Calculated properties

1. bare Pt(111) surface, surface Pt atom (bonded to H and 9 Pt, and to Si of the adsorbate; 0.2 Å above the adsorbate-free surface's top heavy atom; one of 6 alike) beside reacted trisilylamine (split into H3NSi3 (on Pt) and 6 × H (on Pt)), adsorbate coverage of 0.94 per nm²: PBEsol ΔSCF on r2SCAN+rVV10 geometries (remark: its lab check passed, but had no case like this; other products may be lower) BE(Pt 4f7/2) relative to the Fermi edge with single-line experimental calibration 71.65 eV, Pt 4f7/2 binding energy shift relative to the substrate peak 0.59 eV